crystal & symmetry & functional & result \\
\hline
ScW3B4 & Pmm2 & r2SCAN & imaginary part of the interband dielectric function at 0.5 eV 43; imaginary part of the interband dielectric function at 0.75 eV 40; imaginary part of the interband dielectric function at 1 eV 29; imaginary part of the interband dielectric function at 1.25 eV 30; imaginary part of the interband dielectric function at 1.5 eV 29; imaginary part of the interband dielectric function at 2 eV 29 \\
Mo$_{13}$Cr$_3$ & Amm2, #38 & r2SCAN & molybdenum 4d density of states at the Fermi energy per eV per molybdenum atom 0.31; chromium 3d density of states at the Fermi energy per eV per chromium atom 0.46 \\
SrMg$_2$PtGe & I4mm, #107 & r2SCAN & hyperbolic bandwidth 0.00 eV; average interband contribution to Im(ε) in the 800–2500 nm range 16 \\
MgAu$_4$Zn$_2$Sn & R$\bar{3}$m, #166 & r2SCAN & average QTAIM charge of Mg 1.65 e; average QTAIM charge of Au -0.84 e; average QTAIM charge of Zn 0.51 e; average QTAIM charge of Sn 0.68 e \\
C$_{15}$H$_{11}$NO & P$\bar{1}$, #2 & r2SCAN+rVV10 & splitting of the top two valence bands 0.01 eV \\
AgCd$_3$Cl$_8$ & C2/m, #12 & r2SCAN+rVV10 & energy above the hull (EAH) 18 meV atom⁻¹; crystal binding energy relative to isolated atoms 2.67 eV per atom; mass per unit volume 4.15 g/cm^3 \\
Sc$_4$Pd$_{15}$Sn & P4/mmm, #123 & r2SCAN & 400–700 nm absorption cross section per volume of a sphere in water in the small-particle limit 10 μm²/μm³; 700–1350 nm absorption cross section per volume of a sphere in water in the small-particle limit 4.9 μm²/μm³ \\
MgAu$_7$Al$_2$ & I4/mmm, #139 & r2SCAN & density of states at the Fermi level 0.28 per eV per atom \\